Simulation summary

## BaAgGaGe2 (I-4m2), (100) surface, 9.2 Å film
r²SCAN results
mean density of states in a window of roughly ±0.2 eV centred on E_F: 0.363 states/eV per atom